First-principles data

Crystal & Space group & System & Functional & Remark & γ$_{surf}$ [J m-2] & expt. \\
\hline
As1 In3 P1 Sb1 & P3m1 & (11$\bar{2}$0) face, slab thickness = 8.9 Å & DFT-PBE & - & 0.37 & - \\
cesium iodide CsI & Fm$\bar{3}$m & (001) face, slab thickness = 7.8 Å & PET-OMat-S (machine-learned potential) & - & 0.06 & - \\
Ge1 Sb2 Se2 Sn1 Te3 & Cm & (010) face, slab thickness = 11.8 Å & DFT-PBEsol & - & 0.21 & - \\
C54 TiSi2 & Fddd & (010) surface, 10.2 Å film & PET-OMat-S (machine-learned potential) & - & 1.85 & - \\
bcc Hg & - & (001) face, slab thickness = 9.4 Å & DFT-PBE & - & 0.09 & - \\
GaAl5 & C2/m & (100) surface, 6.0 Å film & DFT-PBEsol & - & 1.09 & - \\
thortveitite-type Mg2As2O7 & C2/m & (110) surface, 15.5 Å film & PBE+D3 & doubtful: it includes the strain energy of another functional's geometry & 0.76 & - \\
intermetallic Zr$_{3}$Ga$_{2}$ & P4/mbm & (100) face, slab thickness = 3.6 Å & DFT (LDA) & doubtful: it includes the strain energy of another functional's geometry & 2.30 & - \\
polar orthorhombic ZrO$_{2}$ & - & (100) face, slab thickness = 7.9 Å & DFT (LDA) & doubtful: it includes the strain energy of another functional's geometry & 1.64 & ZrO2 (monoclinic, P21/c): mean surface energy = 3.4 J/m² (surface enthalpy, anhydrous surface, averaged over facets, calorimetry on nanoparticles) \\
ZrSi2-type HfGe$_{2}$ & - & (001) face, slab thickness = 7.5 Å & DFT-PBEsol & - & 1.36 & - \\
pyrite-type GeO$_{2}$ & - & (001) face, slab thickness = 4.8 Å & rigid-ion Morse (force field) & - & 1.73 & - \\
TiO$_{2}$(B) & - & (001) face, slab thickness = 12.5 Å & DFT (LDA) & doubtful: it includes the strain energy of another functional's geometry & 0.79 & TiO2 (rutile, P42/mnm): mean surface energy = 2.2 J/m² (surface enthalpy) \\